DFT results

At the a search for surface states (r2SCAN) level, CuAg2PS4 [No. 82] (remark: may differ on a face or cut of like energy) shows a computed intrusion of empty surface bands into the bulk gap of 0.00 eV, a computed extent of occupied surface states into the band gap of 0.00 eV and a computed total in-gap energy width of surface states of 0.00 eV.

At the DFT (r2SCAN) level, GaLiRb2F6 [No. 225] shows a modulus of rigidity of 21 GPa and a Young's modulus (Y) of 56 GPa.

According to DFT (r2SCAN), FeCoSb4 [P2/m] has a maximum atomic magnetic moment μ_max of 1.23 Bohr magnetons, a net magnetization of 0.01 T, a modulus of the electron spin polarization P(EF) of 52 % and a min(E_non-FM) − EFM of -17 meV per magnetic atom.

According to r2SCAN+rVV10, a (100) slab of HgAg2GeTe2Se2 [No. 5] has an electron affinity χ from a semilocal functional of 4.61 eV and an ionization energy (IE) calculated with a semilocal XC functional of 4.87 eV.